When a surface Mo atom (bonded to 10 Mo, and to O of the adsorbate; 0.1 Å above the adsorbate-free surface's top heavy atom; one of 2 alike) beside intact adsorbed tricarbonyl(1,3-cyclohexadiene)ruthenium on bare Mo(110) (coverage 0.89 per nm²) is calculated with PBEsol ΔSCF on r²SCAN+rVV10 geometries (remark: its lab check passed, but had no case like this), the core-level Mo 3d5/2 binding energy (from the Fermi level, calibrated to one measured line) is 227.84 eV and the core-level Mo 3d5/2 binding-energy shift (relative to the substrate's own line) is -0.05 eV.